First-principles data

PET-OMat-S (machine-learned potential) predicts that the (10-10) surface plane of In3NiPd (space group P-3m1, no. 164) (7.7 Å thick) has a surface energy per unit area of 0.98 J m-2. vdW-DF-cx gives a neutral V(C) center (site 2 of 3) in Nb6C3N (space group R3, no. 146) (supercell of 40 atoms) a DOS near E_F (about ±0.4 eV) of 0.436 states/eV per atom. HSE06 gives the (11-20) surface of Pt2SnBi (space group P-6m2) (8.5 Å film) (remark: doubtful) a DOS near E_F (about ±0.2 eV) of 0.450 states/eV per atom. r2SCAN+D4 predicts that Cd substituting for In (4-fold site) in MgZnIn4O8 (space group R3m) (25% Cd) has a net spin magnetization integrated over the cell of 1 μ_B and a maximum local spin moment of 0.155 μ_B.